Computed values

TM predicts that BaV2F6 (P-31m, trigonal) (remark: not the ground state) has a formation energy of -3.05 eV per atom. r²SCAN predicts that Cd2PbHgSTe3 (Pm) has a formation energy of -0.43 eV per atom. DFT-LDA predicts that AgAuS2 (C2/m, monoclinic) has a formation energy of -0.13 eV per atom. SCAN+rVV10 predicts that Cd2Hg2ZnS5 (R3m, rhombohedral) (remark: doubtful: it includes the strain energy of another functional's geometry) has a formation energy of -0.56 eV per atom. optB88-vdW predicts that Si3Ge2Sn (P3m1, trigonal) (remark: doubtful: it includes the strain energy of another functional's geometry) has a formation energy of 0.10 eV per atom. HSE gives LaAlGe (P-6m2, hexagonal) a formation energy of -0.82 eV per atom. r2SCAN+D3(BJ) predicts that NbO2At (Cmcm, orthorhombic) has a formation energy of -2.21 eV per atom. r2SCAN-L gives MgCdZnTeSe2 (Pm, monoclinic) (remark: doubtful: it includes the strain energy of another functional's geometry) a formation energy of -0.84 eV per atom. SCAN+rVV10 predicts that FrCs3At4 (Im-3m, cubic) has a formation energy of -1.74 eV per atom. r²SCAN gives LaScPd2 (P4/mmm) a formation energy of -0.82 eV per atom. HSE gives Sc3NiCu2 (P4/mmm, tetragonal) (remark: doubtful: it includes the strain energy of another functional's geometry) a formation energy of -0.34 eV per atom. optPBE-vdW gives Ta2Nb3VN6 (P-6m2, hexagonal) a formation energy of -1.20 eV per atom. MACE-MPA-0 (machine-learned potential) gives MgTl2SeSTe2 (P1, triclinic) a formation energy of -0.38 eV per atom. vdW-DF3-opt2 gives InAl2PAs2 (Immm) a formation energy of -0.19 eV per atom. N12 predicts that LuRhF6 (R-3, rhombohedral) (remark: doubtful: it includes the strain energy of another functional's geometry) has a formation energy of -2.84 eV per atom. r²SCAN predicts that In3P2As (P3m1, trigonal) has a formation energy of -0.38 eV per atom.